Within r2SCAN meta-GGA, monoclinic indium gold bismuth antimonide In3Au6Bi2Sb (space group Cm) is found to have an average bond length from Sb to its 7 closest atoms of 2.958 Å and an average bond length from Bi to its 7 closest atoms of 3.046 Å. SrHg2InSb (space group C2/m) was studied in r2SCAN meta-GGA, where its average bond length from Sb to its 7 closest atoms equals 3.157 Å.